DFT results

* rutile GeO2 (P4_2/mnm, no. 136), Si at the Ge position adjacent to Ga at the Ge position (Si(Ge)–Ga(Ge)), charge 0, spin 1/2, about Cs symmetry, nucleus: O with 1 Si at 1.84 Å, 1 Ge at 2.05 Å and 1 Ga at 2.08 Å, with the most spin: r2SCAN on HSE06 geometries (remark: in a test radical the isotropic part was over 25% off the all-electron value) ¹⁷O A_iso -60.4 MHz, anisotropic ¹⁷O hyperfine coupling constant b (A∥ = a + 2b) -76.1 MHz
* cubic Y2O3 (Ia-3), Si on Y's site, charge +2, spin 1/2, on the Y site with 6 O at a mean 2.28 Å, about C1 symmetry, nucleus: O with 4 Y at 2.21 to 2.37 Å, 2.67 Å from the atom with the most spin: HSE ¹⁷O A_iso -17.0 MHz, anisotropic ¹⁷O hyperfine coupling constant b (A∥ = a + 2b) -14.6 MHz, ¹⁷O quadrupole coupling constant -1.15 MHz, nuclear quadrupole coupling asymmetry η 0.85, ∫(ρ↑ − ρ↓) dV over the atom's Voronoi cell 0.084 electrons, net s-electron spin within the atom's projector augmented-wave sphere 0.003 electrons
* MgO (Fm-3m), Al on Mg's site next to Sc on Mg's site, charge +1, spin 1/2, about C2v symmetry, nucleus: O with 6 Mg at 2.07 to 2.11 Å, 4.73 Å from the atom with the most spin, mean of 2 alike: PBEsol on HSE06 geometries ¹⁷O A_iso -18.4 MHz, anisotropic ¹⁷O hyperfine coupling constant b (A∥ = a + 2b) -0.12 MHz, ¹⁷O quadrupole coupling constant 0.17 MHz, ∫(ρ↑ − ρ↓) dV over the atom's Voronoi cell 0.004 electrons
* ordered Hf0.5Zr0.5O2 (Pc, no. 7), Y at the Hf position adjacent to Al at the Hf position (Y(Hf)–Al(Hf)), polar orthorhombic phase, Hf and Zr in alternate (001) planes, charge -1, spin 1/2, about C1 symmetry, nucleus: O with 1 Zr at 2.06 Å, 1 Hf at 2.10 Å and 1 Y at 2.14 Å, 2.92 Å from the atom with the most spin: r2SCAN on HSE06 geometries (remark: this charge is never the stable one; in a test radical the isotropic part was over 25% off the all-electron value) ¹⁷O A_iso -5.47 MHz, anisotropic ¹⁷O hyperfine coupling constant b (A∥ = a + 2b) -4.47 MHz
* α-quartz SiO2 (P3221), S on O's site next to Zr on Si's site, charge -1, spin 1/2, about C1 symmetry, nucleus: O with 1 Si at 1.58 Å and 1 Zr at 1.99 Å, 1.99 Å from the atom with the most spin: HSE ¹⁷O A_iso 2.41 MHz, anisotropic ¹⁷O hyperfine coupling constant b (A∥ = a + 2b) -3.51 MHz, ¹⁷O quadrupole coupling constant -2.45 MHz, nuclear quadrupole coupling asymmetry η 0.51, ∫(ρ↑ − ρ↓) dV over the atom's Voronoi cell 0.048 electrons, Np↑ − Np↓ in the atom's PAW sphere 0.007 electrons
* theta-Al2O3 (C2/m), Si on Al's site next to interstitial H, charge +1, spin 1/2, on the Al site with 4 O at a mean 1.77 Å, about C1 symmetry, nucleus: O with 3 Al at 1.76 to 1.86 Å, 2.27 Å from the atom with the most spin: r2SCAN on HSE06 geometries (remark: this charge is never the stable one; in a test radical the isotropic part was over 25% off the all-electron value) ¹⁷O A_iso -29.8 MHz, anisotropic ¹⁷O hyperfine coupling constant b (A∥ = a + 2b) -5.63 MHz
* hexagonal La2O3 (P-3m1, no. 164), Sc at the La position (Sc(La)), charge +1, spin 1/2, about Cs symmetry, nucleus: O with 5 La at 2.74 to 2.80 Å and 6 O at 3.00 to 3.13 Å, with the most spin: HSE ¹⁷O A_iso -38.6 MHz, anisotropic ¹⁷O hyperfine coupling constant b (A∥ = a + 2b) -123 MHz, ¹⁷O quadrupole coupling constant -15.8 MHz, nuclear quadrupole coupling asymmetry η 0.00, ∫(ρ↑ − ρ↓) dV over the atom's Voronoi cell 0.866 electrons, net s-electron spin within the atom's projector augmented-wave sphere 0.011 electrons
* monoclinic HfO2 (P21/c), Pd on Hf's site, charge +2, spin 1, about C1 symmetry, nucleus: O with 3 Hf at 2.06 to 2.12 Å, 4.68 Å from the atom with the most spin: PBEsol on HSE06 geometries ¹⁷O A_iso -4.50 MHz, anisotropic ¹⁷O hyperfine coupling constant b (A∥ = a + 2b) -9.63 MHz, ¹⁷O quadrupole coupling constant -1.30 MHz, ∫(ρ↑ − ρ↓) dV over the atom's Voronoi cell 0.126 electrons
* β-Ga2O3 (C2/m, no. 12), Zn at the Ga position adjacent to Cl at the O position (Zn(Ga)–Cl(O)), charge +1, spin 1/2, on the Ga site with 4 O at a mean 1.84 Å and the O site with 3 Ga at a mean 1.91 Å, about C1 symmetry, nucleus: O with 2 Ga at 1.90 to 2.01 Å and 1 Zn at 1.93 Å, with the most spin: r2SCAN on HSE06 geometries (remark: in a test radical the isotropic part was over 25% off the all-electron value) ¹⁷O A_iso -95.3 MHz, anisotropic ¹⁷O hyperfine coupling constant b (A∥ = a + 2b) -89.3 MHz
* monoclinic ZrO2 (P21/c), Ta on Zr's site, charge 0, spin 1/2, about C1 symmetry, nucleus: O with 1 Ta at 2.05 Å and 2 Zr at 2.05 to 2.17 Å, 2.05 Å from the atom with the most spin: r2SCAN on HSE06 geometries (remark: in a test radical the isotropic part was over 25% off the all-electron value) ¹⁷O A_iso 0.95 MHz, anisotropic ¹⁷O hyperfine coupling constant b (A∥ = a + 2b) -2.11 MHz
* tetragonal TiSrO3 (I4/mcm, no. 140), F at the O position adjacent to Al at the Ti position (F(O)–Al(Ti)), charge +1, spin 1/2, on the O site with 4 Sr and 2 Ti at a mean 2.49 Å, about C1 symmetry, nucleus: O with 1 Al at 1.88 Å, 1 Ti at 1.90 Å and 3 Sr at 2.75 to 2.80 Å, 2.71 Å from the atom with the most spin: DD-PBE0 on HSE06 geometries (remark: some of the distortion may be the host's own) ¹⁷O A_iso -1.29 MHz, anisotropic ¹⁷O hyperfine coupling constant b (A∥ = a + 2b) -3.20 MHz, ¹⁷O quadrupole coupling constant -1.33 MHz, ∫(ρ↑ − ρ↓) dV over the atom's Voronoi cell 0.017 electrons
* wurtzite ZnO (P63mc), Ag on Zn's site next to Mg on Zn's site, charge 0, spin 1/2, about C1 symmetry, nucleus: O with 3 Zn at 1.94 to 1.99 Å and 1 Ag at 2.08 Å, 2.08 Å from the atom with the most spin: DD-PBE0 on HSE06 geometries ¹⁷O A_iso -23.8 MHz, anisotropic ¹⁷O hyperfine coupling constant b (A∥ = a + 2b) -27.2 MHz, ¹⁷O quadrupole coupling constant -2.22 MHz, ∫(ρ↑ − ρ↓) dV over the atom's Voronoi cell 0.162 electrons